Calculated properties

Calculations on Sc3Se [No. 63] with DFT (PBEsol) yield an elastic Debye temperature of 387.9 K.
With HSE06 hybrid DFT, we obtain for In4PAsSb2 [No. 160] (under 2 GPa pressure) a volume of 29.9 Å³ per atom.